DFT results

Compound	Space group	Method	Remark	Formation energy referenced to the Fm-3m phases of LiF and LiCl [meV atom⁻¹]
Li2ClF	P4/mmm	PBEsol	doubtful: the cell and its end members may not have kept one structure	174.8